Calculated properties

polar orthorhombic (Pca21) Hf0.5Zr0.5O2 with Al on 6.25% of the cation sites and Cl on 3.12% of the anion sites, stress-free, one quasi-random Hf15Zr15Al2O62Cl2 cell, uniform polarization reversal with the polar and spacer layers swapping roles by r2SCAN+rVV10 (remark: not checked against measurements) => switching barrier 39.0 meV per formula unit, energy of the reversed state relative to the start, with the dopants left in place 31.8 meV per formula unit, spontaneous polarization (half the charge switched along c) 35.6 μC/cm²
uncovered (0001) face of ruthenium, band of the antisymmetric deformation of CH3 bonded to N (the lower in wavenumber of 2 such; 2 modes per cell) at the reacting site before the step NMe2* → NMe* + CH3* (earlier: NMe2 is adsorbed alone), 1.0 nm² cell by r2SCAN+rVV10 (remark: such values missed their lab check in r2SCAN+rVV10) => harmonic wavenumber of the band's lowest mode 1357 cm-1, harmonic wavenumber of the band's highest mode 1378 cm-1
dried a-SiO2 slab with a free OH coverage of 1.4 nm⁻² and strained Si exposed at the surface, N atom (bonded to 2 C and Zr; one of 3 alike) of intact adsorbed Zr(NEtMe)4, coverage 0.69 per nm² by r2SCAN ΔSCF on r2SCAN+rVV10 geometries (remark: not checked against measurements; one small patch, and a learned potential made the glass; the surface is metastable, as it has a lower form; at best metastable, as a reacted form is lower) => core-level N 1s binding-energy shift (relative to N bonded to 2 C and Zr in gaseous Zr(NEtMe)4) 0.57 eV, initial-state part of the N 1s shift (relative to N bonded to 2 C and Zr in gaseous Zr(NEtMe)4) 1.20 eV, final-state (screening) part of the N 1s shift (relative to N bonded to 2 C and Zr in gaseous Zr(NEtMe)4) -0.63 eV
unsupported (100) nanosheet comprising 6 cationic layers of orthorhombic Pca21-Hf0.5Zr0.5O2, polar axis c, Hf and Zr in alternate planes, with 1 × (3 O replaced by 2 N) on each face per 26 Å² cell by one-shot HSE06 on r2SCAN+rVV10 orbitals and geometries (remark: not checked against measurements; the k-mesh can miss a band edge) => electron affinity (polarization's positive face) 3.22 eV
sinoite (disilicon dinitride oxide), C_N-V_N complex, in its lowest form at each charge by DFT-HSE06 (remark: the pair may not be bound; not checked against measurements) => relaxation volume (charge -2, Fermi level at the valence band top) 7.8 Å³, relaxation volume (charge -2, Fermi level at the conduction band bottom) -10.7 Å³, slope of the formation energy with tensile biaxial strain in the (001) plane (charge -2, Fermi level at the valence band top) 69 meV/%, slope of the formation energy with tensile strain under uniaxial stress along [100] (charge -2, Fermi level at the valence band top) -46 meV/%
h-boron nitride, C_B-O_N complex, at the measured lattice, charge 0, Cs symmetry by DFT-r2SCAN => mean distance from O to 2 B neighbours (for the defect's O) 1.391 Å, mean distance from C to 2 N neighbours (for the defect's C) 1.406 Å, net spin moment 0 μB
AlAs (F-43m) with Zn on 1.56% of the Al sites (3.4×10²⁰ cm⁻³), periodic array of neutral dopants, at the undoped r2SCAN lattice, no spin-orbit coupling by LAK on r2SCAN geometries (remark: not checked against measurements) => band velocity relative to the undoped band's (corrected for the array's band folding, at the Fermi surface) 0.91, spectral weight kept by the unfolded band (at the Fermi surface) 78 %, share of the band on Zn (at the Fermi surface) 4.0 %, share of the band on the replaced atom before doping (at the Fermi surface) 0.3 %
gallium arsenide (space group No. 216), ordered alloy with bismuth at a site fraction x = 1/8 on the arsenic sublattice, neutral Ga8As7Bi cell of symmetry F-43m, in shear on (111) along [11-2], other stresses relaxed by DFT-r2SCAN => true shear stress (at 21% shear strain) 4.80 GPa, true shear stress (at 24.5% shear strain) 5.05 GPa, true shear stress (at 28% shear strain) 5.16 GPa, true shear stress (at 31.5% shear strain) 5.14 GPa, true shear stress (at 35% shear strain) 5.09 GPa, true shear stress (at 38.5% shear strain) 5.05 GPa
interstitial O at the interfaces of SiO2 with both polar surfaces of 4H-SiC, 0.7 Å into the amorphous SiO2 from interface 1, the Si face, (0001), of 4H-SiC against SiO2, bonded to 1 C + 1 Si at charge +2, bonded to 1 Si at charge -2 by TASK (remark: one site in one model; shallow levels aren't counted) => stable charge with the Fermi level at the VBM of 4H-SiC 2 e, stable charge with the Fermi level at the CBM of 4H-SiC 0.00 e
zincblende gallium phosphide (space group No. 216), Sn_P center, charge +1, spin 1, about C3v symmetry, nucleus: Ga with 3 P at 2.35 Å and 1 Sn at 2.53 Å, 2.53 Å from the atom with the most spin by PBEsol on HSE06 geometries (remark: the ground state is unsure; rough, as it's sensitive to the k-mesh; the isotropic part lacks core polarization) => isotropic ⁶⁹Ga hyperfine coupling a -31.5 MHz, axial ⁶⁹Ga hyperfine coupling b (A∥ = a + 2b) -1.08 MHz
amorphous Ga-Zn-O with Ga:Zn = 2:1, O atom (bonded to 3 Ga; 3.04 Å from the defect) at an O vacancy (charge +2; the missing O was bonded to 3 Ga; nearest metals Ga at 2.5 Å, Ga at 3.3 Å, Zn at 3.3 Å, Zn at 3.4 Å and Ga at 3.5 Å) by LAK on r2SCAN geometries (remark: such values missed their lab check; a learned potential made the glass; includes a lasting rearrangement of the glass) => quadrupole coupling C_Q of ¹⁷O 4.79 MHz
monoclinic HfO2 (space group P21/c), F on O's site next to Mg on Hf's site, charge 0, spin 1/2, on the O site with 3 Hf at a mean 2.08 Å, about C1 symmetry, nucleus: Hf with 7 O at 2.03 to 2.22 Å, 2.17 Å from the atom with the most spin by DFT-HSE06 (remark: this charge is never the stable one; the isotropic part lacks core polarization) => principal ¹⁷⁷Hf hyperfine value (smallest in size) -17.9 MHz, principal ¹⁷⁷Hf hyperfine value (middle in size) -18.6 MHz, principal ¹⁷⁷Hf hyperfine value (largest in size) -20.7 MHz
amorphous In-Ga oxide (In:Ga = 2:1), O atom (bonded to 2 In and 2 Ga; 3.44 Å from the defect) at an O vacancy with one H 2.6 Å away (charge -1; as H on metal; the missing O was bonded to 2 In and 1 Ga; the metals nearest to the vacant site are In at 1.4 Å, In at 1.9 Å, Ga at 2.2 Å, In at 3.4 Å and In at 3.4 Å) by DFT-r2SCAN (remark: such values missed their lab check; a learned potential made the glass; metals trap two of the electrons, and in HSE06 such forms are almost never as stable as charge +1) => quadrupole coupling C_Q of ¹⁷O 1.59 MHz, field-gradient asymmetry η 0.78
Pt (space group Fm-3m), free-standing 1.13 nm thick (111) film, 5 atomic layers, with 7.5 F atoms/nm² adsorbed in an ordered layer on the top face, 300 K, current along [1-21] by DFT-PBEsol (remark: not checked against measurements) => ballistic conductance per width 23.5 G₀/nm, ballistic conductance per cross-sectional area 1.61 ×10¹⁵ S/m², ratio to the bulk's ballistic conductance per area 0.745, ratio to the bulk's conductivity (at the same constant relaxation time) 0.500, ratio to the clean film's ballistic conductance (along the same crystal direction) 0.859
gas-phase dissociation CoCp(C4H6)⁺ → CoCp + 1,3-C4H6⁺, ligand: butadiene by ωB97M-V//ωB97X-D3(BJ) (remark: not checked against measurements; the double hybrid and the other functionals disagree) => dissociation energy at 0 K 4.50 eV
rhombohedral perovskite LAO, F_O-Sr_La complex, in its lowest form at each charge by HSEsol (remark: rough, as the host's stress is far from linear; depends on the cell's size; not checked against measurements) => relaxation volume (charge +1, Fermi level at the valence band top) 0.9 Å³, relaxation volume (charge +1, Fermi level at the conduction band bottom) -0.9 Å³
anatase TiO2 with 1 Dy for Ti and 1 F for O in 16 formula units, lowest arrangement found, stress-free, space group Pm by r2SCAN+rVV10 (remark: not checked against measurements; functionals give different space groups) => effective coordination number of Dy 5.8, largest displacement of Dy from its ideal site 0.02 Å, largest displacement of O from its ideal site 0.38 Å, largest displacement of F from its ideal site 0.62 Å
amorphous In-Ga-O with In:Ga = 1:2, O atom (bonded to 3 Ga; 2.54 Å from the defect) at an O vacancy holding one H (charge +1; as H on metal; the missing O was bonded to 1 In and 2 Ga; nearest metals Ga at 1.9 Å, In at 2.2 Å, Ga at 2.3 Å, Ga at 3.1 Å and Ga at 3.7 Å) by DFT-r2SCAN (remark: not checked against measurements; a learned potential made the glass; without the cell's charged background, about 0.2 eV higher per unit of positive charge; with the core hole its sign may differ) => initial-state O 1s binding-energy shift (relative to its element's mean in the defect-free film) 0.59 eV, initial-state O 1s binding-energy shift (relative to the same atom without the defect) 0.19 eV
gaseous V(SH)3, name: tris(sulfanyl)vanadium by G0W0@ωB97X-D3(BJ)//ωB97X-D3(BJ) (remark: not checked against measurements) => binding energy of occupied level 1 (counted from the highest, with levels of like energy grouped) 9.6 eV, binding energy of occupied level 2 (counted from the highest, with levels of like energy grouped) 9.6 eV, binding energy of occupied level 3 (counted from the highest, with levels of like energy grouped) 9.8 eV, binding energy of occupied level 4 (counted from the highest, with levels of like energy grouped) 9.8 eV, binding energy of occupied level 5 (counted from the highest, with levels of like energy grouped) 9.9 eV, binding energy of occupied level 6 (counted from the highest, with levels of like energy grouped) 10.2 eV
ZnEt2 adsorbed on Ge(110), with one H on each top Ge atom, coverage 0.74 per nm², intact by r2SCAN+rVV10 => net Bader charge on the adsorbate -0.02 e, vacuum level shift on adsorption 0.00 eV
Cl diffusion along the Σ17 (530)[001] symmetric tilt grain boundary in bcc Mo by DFT-r2SCAN (remark: this method missed its lab check) => segregation energy from its most stable site in bulk Mo (negative if bound) -2.04 eV
amorphous In-Zn-O with In:Zn = 1:3, Zn atom (bonded to 5 O at 1.93 to 2.22 Å), defect-free, quenched sample 5 by LAK on r2SCAN geometries (remark: such values missed their lab check; a learned potential made the glass) => quadrupole coupling C_Q of ⁶⁷Zn 16.2 MHz
zincblende silicon carbide, Mg_C center, neutral, Mg relaxed off the site, like an interstitial beside a vacancy, 1e20 defects/cm³ by PBEsol (partly with r2SCAN force constants) + T-matrix and Boltzmann transport (remark: the same calculation in r2SCAN missed its lab check; may not be converged in the phonon mesh; from a small supercell, whose images affect the defect strongly) => reduction of the lattice thermal conductivity at 300 K 69 %, added thermal resistivity at 300 K 4.7 m K/kW
the gas-phase ligand exchange VCl4 + Al(C2H5)3 → V(C2H5)Cl3 + Al(C2H5)2Cl by PW6B95-D3(BJ)//ωB97X-D3(BJ) (remark: not checked against measurements; part of the path wasn't followed, so the barrier may be higher) => transition-state enthalpy at 298 K (relative to the separated reactants, doublet path) -28.3 kJ/mol
BP (space group F-43m), in tension along [111], other stresses relaxed by RPBE => true tensile stress (at 1% tensile strain) 3.82 GPa, true tensile stress (at 2.5% tensile strain) 9.18 GPa, true tensile stress (at 5% tensile strain) 17.1 GPa, true tensile stress (at 7.5% tensile strain) 23.6 GPa, true tensile stress (at 10% tensile strain) 28.6 GPa, true tensile stress (at 12.5% tensile strain) 31.9 GPa
wurtzite ZnO with 2.08% of the anions replaced by S, stress-free, Zn48O47S cell, uniform polarization reversal through the layered hexagonal structure by DFT (LDA) (remark: not checked against measurements) => switching barrier 131.6 meV per formula unit, energy of the reversed state relative to the start, with the dopants left in place 0.0 meV per formula unit, spontaneous polarization (half the charge switched along c) 87.7 μC/cm²
gas-phase reaction Mn(SiH3)(CO)5 → Mn(SiH3)(CO)4 + CO by a collision-limit estimate on ωB97M-V//PBE0-D3(BJ) (remark: not checked against measurements) => log10 of an upper bound on the high-pressure rate constant in s⁻¹ (200 °C) -0.4, log10 of an upper bound on the high-pressure rate constant in s⁻¹ (300 °C) 2.9, log10 of an upper bound on the high-pressure rate constant in s⁻¹ (400 °C) 5.2
a free-standing (11-20) film of 9 cation layers cut from hexagonal (P-3m1) La2O3, indexed on a 3.9 × 3.9 × 6.1 Å cell, bare by one-shot HSE06 on r2SCAN+rVV10 orbitals and geometries (remark: not checked against measurements; the k-mesh can miss a band edge) => electron affinity (from the bulk band edge, mean of both faces) -0.33 eV
rutile titanium dioxide, Rh_Ti center, net spin 1 μB at charge 0 and 0 μB at charge -1 by HISS (remark: depends on the cell's size; the host also self-traps holes; such barriers missed their lab check, and real ones can be far lower) => classical capture barrier from the configuration-coordinate curves (hole capture at charge -1) 0.21 eV, Marcus capture barrier (hole capture at charge -1) 0.18 eV
(100) silicon substrate, originally bare with buckled dimers in a p(2×2) pattern, that has taken up 1.7 × 10¹⁴ Br atoms cm⁻², recoil ejection of Br from the surface, kick along the outward normal to the Br atom, which has 1 Br-Si bond to the surface and is outermost, 1.18 nm² cell at 0 K by DFT-r2SCAN => length of its Br-Si bond to the surface (before the kick) 2.24 Å, Bader charge of the kicked Br (before the kick) -0.67 e
sapphire (aluminum oxide), Ga_Al-Cu_i complex, charge +2, spin 1/2, about C1 symmetry, nucleus: Cu with 6 O at 1.90 to 2.04 Å and 2 Al at 2.24 to 2.25 Å, part of the defect and with the most spin by DD-PBE0 on HSE06 geometries => net spin on the atom (in its Voronoi cell) 0.741 electrons
interstitial O near the interface of SiO2 on the polar faces of Al0.25Ga0.75N, 0.5 Å into the amorphous SiO2 from interface 2, the N face, (000-1), of Al0.25Ga0.75N against SiO2, bonded to 1 Ga + 1 Si at charge +2, bonded to 1 Ga + 1 Si at charge -2 by HISS (remark: one site in one model; the defect moves or rebonds away from this site; its depth differs with its charge; the same calculation in HSE06 missed its lab check) => effective correlation energy U (charge 0) 2.67 eV